First-principles data

* TaMo (#65), (100)-oriented surface, 8.1 Å film: DFT (r2SCAN) (remark: doubtful) density of states at the Fermi level 1.148 states/eV per atom
* TiIrO4 (#65), (010)-oriented surface, 9.7 Å film: DFT-PBE (remark: doubtful: it includes the strain energy of another functional's geometry) surface energy per unit area 0.9 J m-2